* ZnInGaO4 (R3m), Ti on Ga's site, ordered model, charge +1, no free-carrier scattering, 1e20 defects/cm³: PBEsol (partly with r2SCAN force constants) + T-matrix and Boltzmann transport (remark: the same calculation in r2SCAN missed its lab check on dopants that give free carriers; the real, disordered material conducts heat much less well) avg. phonon-defect scattering rate (ΔM only, f = 1.5 THz) 0.056 ns⁻¹